When the reaction O-HfBr3* + H2O + H2O → O-HfBr2(OH)* + HBr + H2O (co-reactant's ligand exchange; following O-H* + HfBr4 → O-HfBr3* + HBr; the grafted Hf is bonded to one O and one OH of the surface) on hydroxylated α-cristobalite SiO2(101) with 4.9 single silanols per nm² (1.63 nm² cell) is calculated with ωB97M-V//r2SCAN+rVV10 (remark: r2SCAN+rVV10 missed its lab check on barriers; a lower path may exist; the products lie above the transition state; the saddle covers only part of the step), the activation barrier (from the adsorbed state) is 1.37 eV, the transition-state energy (relative to the separated reactants) is -0.42 eV and the overall barrier (largest rise from any state to a later one, desorption included) is 2.01 eV.